Calculated properties

compound & space group & system & method & result \\
\hline
GeS$_5$Sc$_6$ & C2/m & - & r2SCAN meta-GGA & E$_{form}$ -1.94 eV per atom \\
MgCd2Se2S & Cmc21 & (110) surface, ending in MgCdSeS over CdSe, from the bulk band edges & HSE06 hybrid DFT & CBM depth below vacuum 4.06 eV \\